First-principles data

With r2SCAN, we obtain for PtGaSb in F-43m an electronic density of states N(EF) with SO coupling of 0.30 per eV per atom.

With r²SCAN+rVV10, we obtain for BiAuSb in C2 an electronic density of states N(EF) with SO coupling of 0.35 per eV per atom.

Calculations on RuHfGe2 in Pbam with r2SCAN yield an electronic density of states N(EF) with SO coupling of 0.37 per eV per atom.

With r2SCAN, we obtain for La2Ir3AuGa4 in P-4m2 an electronic density of states N(EF) with SO coupling of 0.67 per eV per atom.

With r2SCAN, we obtain for Ti6CTe in R-3m an electronic density of states N(EF) with SO coupling of 0.65 per eV per atom.

Calculations on CuInZrTe2Se in Cmcm with r²SCAN+rVV10 yield an electronic density of states N(EF) with SO coupling of 0.013 per eV per atom.

With r²SCAN+rVV10, we obtain for Bi2Au4Ba3 in C2/m an electronic density of states N(EF) with SO coupling of 0.36 per eV per atom.

Calculations on GaCu2Pt4 in P1 with r2SCAN yield an electronic density of states N(EF) with SO coupling of 0.40 per eV per atom.

Calculations on Ga2NiHf in I4mm with r2SCAN yield an electronic density of states N(EF) with SO coupling of 0.34 per eV per atom.

Calculations on HfPtGe in Pnma with r2SCAN yield an electronic density of states N(EF) with SO coupling of 0.05 per eV per atom.

With r2SCAN, we obtain for SnAlNi in F-43m an electronic density of states N(EF) with SO coupling of 0.33 per eV per atom.

Calculations on Sc2PTe in P63/mmc with r2SCAN yield an electronic density of states N(EF) with SO coupling of 0.50 per eV per atom.

Calculations on InAuCu2 in Pmmn with r2SCAN yield an electronic density of states N(EF) with SO coupling of 0.29 per eV per atom.

Calculations on NiFe3Hf4 in Pmmm with r2SCAN yield an electronic density of states N(EF) with SO coupling of 0.50 per eV per atom and a cohesive energy per atom with spin-orbit coupling (SOC) of 5.52 eV/atom.

Calculations on TaZrB3 in Cmcm with r2SCAN yield an electronic density of states N(EF) with SO coupling of 0.14 per eV per atom and a cohesive energy per atom with spin-orbit coupling (SOC) of 7.30 eV/atom.

With r2SCAN, we obtain for PtAg6 in R-3m an electronic density of states N(EF) with SO coupling of 0.26 per eV per atom.